First-principles data

Q: What does r2SCAN give for an O atom (bonded to 2 In, 1 Ga and 1 Zn; 3.83 Å from the defect) at interstitial H (charge -1; as a hydroxyl; nearest metals In at 2.6 Å, In at 2.6 Å, Ga at 2.6 Å, In at 3.0 Å and In at 3.1 Å) in amorphous oxide with a metal composition of In:Ga:Zn = 2:1:1 (remark: not checked against measurements; a learned potential made the glass; it may ionize in a larger cell; metals trap two of the electrons, and in HSE06 such forms are almost never as stable as charge +1; includes a lasting rearrangement of the glass; without the cell's charged background, about 0.2 eV higher per unit of positive charge; with the core hole its sign may differ)?
A: The initial-state chemical shift of the O 1s binding energy from its mean in the defect-free film is 0.08 eV and the O 1s binding energy shift in the initial-state approximation, relative to the same atom without the defect is -0.45 eV.

Q: What does r2SCAN give for an O atom (bonded to 2 In and 2 Ga; 2.50 Å from the defect) at an O vacancy holding one H (charge -1; as H on metal; the missing O was bonded to 1 In and 2 Ga; nearest metals Ga at 1.7 Å, In at 1.8 Å, Ga at 2.3 Å, Ga at 3.2 Å and Ga at 3.3 Å) in amorphous oxide with a metal composition of In:Ga:Zn = 1:4:1 (remark: not checked against measurements; a learned potential made the glass; metals trap two of the electrons, and in HSE06 such forms are almost never as stable as charge +1; without the cell's charged background, about 0.2 eV higher per unit of positive charge; with the core hole its sign may differ)?
A: The initial-state chemical shift of the O 1s binding energy from its mean in the defect-free film is -0.15 eV and the O 1s binding energy shift in the initial-state approximation, relative to the same atom without the defect is 0.10 eV.

Q: What does r2SCAN give for an O atom (bonded to 3 In and 1 Zn; 2.40 Å from the defect) at an O vacancy (charge +2; the missing O was bonded to 3 In; nearest metals In at 2.3 Å, In at 2.6 Å, In at 2.6 Å, Zn at 2.9 Å and In at 2.9 Å) in amorphous oxide with a metal composition of In:Ga:Zn = 5:1:3 (remark: not checked against measurements; a learned potential made the glass; without the cell's charged background, about 0.2 eV higher per unit of positive charge; with the core hole its sign may differ)?
A: The initial-state chemical shift of the O 1s binding energy from its mean in the defect-free film is 0.27 eV and the O 1s binding energy shift in the initial-state approximation, relative to the same atom without the defect is 0.59 eV.

Task: estimate the r2SCAN result for an O atom (bonded to 2 In and 1 Zn; 2.83 Å from the defect) at an O vacancy holding one H (charge -1; as H on metal; the missing O was bonded to 2 In and 2 Zn; nearest metals Zn at 1.8 Å, Zn at 1.9 Å, In at 2.1 Å, In at 2.5 Å and Zn at 3.6 Å) in amorphous oxide with a metal composition of In:Ga:Zn = 4:2:3 (remark: not checked against measurements; a learned potential made the glass; it may ionize in a larger cell; metals trap two of the electrons, and in HSE06 such forms are almost never as stable as charge +1; without the cell's charged background, about 0.2 eV higher per unit of positive charge; with the core hole its sign may differ).
Answer: initial-state chemical shift of the O 1s binding energy from its mean in the defect-free film -0.17 eV and O 1s binding energy shift in the initial-state approximation, relative to the same atom without the defect 0.20 eV

Task: estimate the r2SCAN result for an O atom (bonded to 3 In; to 4 In without the defect; 3.67 Å from the defect) at an O vacancy (charge 0; the missing O was bonded to 4 In; nearest metals In at 1.7 Å, In at 1.9 Å, In at 2.4 Å, In at 2.7 Å and In at 3.5 Å) in amorphous In-Ga-Zn oxide (In:Ga:Zn = 4:1:1) (remark: not checked against measurements; a learned potential made the glass; with the core hole its sign may differ).
Answer: initial-state chemical shift of the O 1s binding energy from its mean in the defect-free film -0.09 eV and O 1s binding energy shift in the initial-state approximation, relative to the same atom without the defect -0.18 eV

Q: What does r2SCAN give for an O atom (bonded to 1 Ga and 2 Zn; 3.29 Å from the defect) at an O vacancy holding one H (charge -1; as H on metal; the missing O was bonded to 4 Zn; nearest metals Zn at 1.6 Å, Zn at 1.8 Å, Zn at 1.9 Å, Zn at 2.1 Å and Zn at 2.9 Å) in amorphous Ga-Zn oxide (Ga:Zn = 1:2) (remark: not checked against measurements; a learned potential made the glass; it may ionize in a larger cell; metals trap two of the electrons, and in HSE06 such forms are almost never as stable as charge +1; without the cell's charged background, about 0.2 eV higher per unit of positive charge; with the core hole its sign may differ)?
A: The initial-state chemical shift of the O 1s binding energy from its mean in the defect-free film is -0.13 eV and the O 1s binding energy shift in the initial-state approximation, relative to the same atom without the defect is -0.16 eV.

Q: What does r2SCAN give for an O atom (neighbours Ga at 1.88 Å (which has 3 O), Ga at 1.96 Å (4 O), In at 2.24 Å (6 O), In at 2.43 Å (6 O); 2.19 Å from the defect) at an O vacancy holding one H (charge +1; as H on metal; the missing O was bonded to 2 Ga and 1 Zn; nearest metals Ga at 1.7 Å, Zn at 1.9 Å, Ga at 2.1 Å, Ga at 2.9 Å and In at 3.5 Å) in amorphous oxide with a metal composition of In:Ga:Zn = 1:3:2 (remark: not checked against measurements; a learned potential made the glass; without the cell's charged background, about 0.2 eV higher per unit of positive charge; with the core hole its sign may differ)?
A: The initial-state chemical shift of the O 1s binding energy from its mean in the defect-free film is 0.66 eV and the O 1s binding energy shift in the initial-state approximation, relative to the same atom without the defect is 0.47 eV.

Q: What does r2SCAN give for an O atom (bonded to 1 In, 1 Ga and 1 Zn; 2.72 Å from the defect) at an O vacancy holding one H (charge +1; as H on metal; the missing O was bonded to 1 In, 1 Ga and 1 Zn; nearest metals Ga at 2.0 Å, In at 2.3 Å, Zn at 2.5 Å, Ga at 2.8 Å and Ga at 3.2 Å) in amorphous-phase InGaZnO4 (remark: not checked against measurements; a learned potential made the glass; without the cell's charged background, about 0.2 eV higher per unit of positive charge; with the core hole its sign may differ)?
A: The initial-state chemical shift of the O 1s binding energy from its mean in the defect-free film is -0.02 eV and the O 1s binding energy shift in the initial-state approximation, relative to the same atom without the defect is 0.33 eV.

Task: estimate the r2SCAN result for an O atom (bonded to 2 In and 1 Ga; 2.92 Å from the defect) at an O vacancy holding one H (charge +1; as H on metal; the missing O was bonded to 2 In, 1 Ga and 1 Zn; nearest metals Zn at 1.8 Å, In at 2.0 Å, In at 2.1 Å, Ga at 2.8 Å and Ga at 3.5 Å) in amorphous oxide with a metal composition of In:Ga:Zn = 3:1:2 (remark: not checked against measurements; a learned potential made the glass; without the cell's charged background, about 0.2 eV higher per unit of positive charge; with the core hole its sign may differ).
Answer: initial-state chemical shift of the O 1s binding energy from its mean in the defect-free film 0.56 eV and O 1s binding energy shift in the initial-state approximation, relative to the same atom without the defect 0.05 eV

Q: What does r2SCAN give for an O atom (bonded to 2 In and 1 Zn; 3.34 Å from the defect) at interstitial H (charge -1; as H on metal; nearest metals In at 1.7 Å, In at 3.1 Å, In at 3.2 Å, Ga at 3.4 Å and Ga at 3.5 Å) in amorphous In-Ga-Zn oxide (In:Ga:Zn = 2:2:1) (remark: not checked against measurements; a learned potential made the glass; usually not the lowest form at this charge; includes a lasting rearrangement of the glass; without the cell's charged background, about 0.2 eV higher per unit of positive charge; with the core hole its sign may differ)?
A: The initial-state chemical shift of the O 1s binding energy from its mean in the defect-free film is -0.66 eV and the O 1s binding energy shift in the initial-state approximation, relative to the same atom without the defect is 0.00 eV.

Q: What does r2SCAN give for an O atom (bonded to 3 Ga; 3.73 Å from the defect) at interstitial H (charge +1; as a hydroxyl; nearest metals Ga at 2.3 Å, Ga at 2.4 Å, Ga at 2.4 Å, Ga at 2.8 Å and Ga at 3.0 Å) in amorphous-phase Ga2O3 (remark: not checked against measurements; a learned potential made the glass; without the cell's charged background, about 0.2 eV higher per unit of positive charge; with the core hole its sign may differ)?
A: The initial-state chemical shift of the O 1s binding energy from its mean in the defect-free film is -0.40 eV and the O 1s binding energy shift in the initial-state approximation, relative to the same atom without the defect is 0.12 eV.

Q: What does r2SCAN give for an O atom (bonded to 1 Ga and 3 Zn; 2.64 Å from the defect) at interstitial H (charge -1; as a hydroxyl; nearest metals Zn at 2.4 Å, Zn at 2.4 Å, Zn at 2.6 Å, Zn at 2.7 Å and In at 2.7 Å) in amorphous oxide with a metal composition of In:Ga:Zn = 1:3:6 (remark: not checked against measurements; a learned potential made the glass; it may ionize in a larger cell; metals trap two of the electrons, and in HSE06 such forms are almost never as stable as charge +1; without the cell's charged background, about 0.2 eV higher per unit of positive charge; with the core hole its sign may differ)?
A: The initial-state chemical shift of the O 1s binding energy from its mean in the defect-free film is 0.17 eV and the O 1s binding energy shift in the initial-state approximation, relative to the same atom without the defect is 0.02 eV.

Task: estimate the r2SCAN result for an O atom (bonded to 2 Ga and 1 Zn; 2.84 Å from the defect) at interstitial H (charge +1; as a hydroxyl; nearest metals Zn at 2.4 Å, Zn at 2.5 Å, Zn at 2.7 Å, Ga at 3.1 Å and Ga at 3.1 Å) in amorphous oxide with a metal composition of In:Ga:Zn = 1:2:1 (remark: not checked against measurements; a learned potential made the glass; without the cell's charged background, about 0.2 eV higher per unit of positive charge; with the core hole its sign may differ).
Answer: initial-state chemical shift of the O 1s binding energy from its mean in the defect-free film 0.10 eV and O 1s binding energy shift in the initial-state approximation, relative to the same atom without the defect 0.08 eV

Task: estimate the r2SCAN result for an O atom (bonded to 3 In and 1 Ga; 3.63 Å from the defect) at an O vacancy holding two H (charge 0; as two H on metals; the missing O was bonded to 4 In; nearest metals In at 2.1 Å, In at 2.2 Å, In at 2.6 Å, In at 2.6 Å and In at 3.5 Å) in In-Ga-O in the amorphous phase (In:Ga at. ratio 2:1) (remark: not checked against measurements; a learned potential made the glass; with the core hole its sign may differ).
Answer: initial-state chemical shift of the O 1s binding energy from its mean in the defect-free film 0.11 eV and O 1s binding energy shift in the initial-state approximation, relative to the same atom without the defect 0.03 eV

Q: What does r2SCAN give for an O atom (bonded to 2 Ga and 1 Zn; 3.52 Å from the defect) at interstitial H (charge +1; as a hydroxyl; nearest metals Zn at 2.2 Å, Zn at 2.5 Å, Zn at 2.5 Å, In at 2.7 Å and Zn at 3.1 Å) in amorphous oxide with a metal composition of In:Ga:Zn = 1:1:2 (remark: not checked against measurements; a learned potential made the glass; without the cell's charged background, about 0.2 eV higher per unit of positive charge; with the core hole its sign may differ)?
A: The initial-state chemical shift of the O 1s binding energy from its mean in the defect-free film is -0.26 eV and the O 1s binding energy shift in the initial-state approximation, relative to the same atom without the defect is -0.02 eV.

Q: What does r2SCAN give for an O atom (bonded to 1 In, 1 Ga and 1 Zn; to 1 In, 1 Ga and 2 Zn without the defect; 2.37 Å from the defect) at an O vacancy (charge +2; the missing O was bonded to 2 In and 2 Zn; nearest metals Zn at 2.4 Å, In at 2.4 Å, In at 2.4 Å, Zn at 2.9 Å and Zn at 3.4 Å) in amorphous oxide with a metal composition of In:Ga:Zn = 1:1:4 (remark: not checked against measurements; a learned potential made the glass; without the cell's charged background, about 0.2 eV higher per unit of positive charge; with the core hole its sign may differ)?
A: The initial-state chemical shift of the O 1s binding energy from its mean in the defect-free film is 0.35 eV and the O 1s binding energy shift in the initial-state approximation, relative to the same atom without the defect is 0.43 eV.